Crystal; Symmetry; Theory; Energy of mixing from SrBiVO5 and SrSbVO5 in the P-1 structure [meV/atom]
Bi1 O10 Sb1 Sr2 V2; P1, #1; DFT-HSE06; -2.721